DFT results

| Crystal | System | Method | Remark | Stable charge state at the VBM of Si0.75Ge0.25 [e] | Favored charge state under n-type-limit conditions, EF = EC of Si0.75Ge0.25 [e] |
|---|---|---|---|---|---|
| P on Si's site with added H near the interface of SiO2 on Si0.75Ge0.25(001) strained to Si | d_int = 3.5 Å (in Si0.75Ge0.25, from interface #1) | DFT-HSE06 | one site in one model; shallow levels aren't counted; the passivant doesn't stay bonded at the defect | 2 | 0.00 |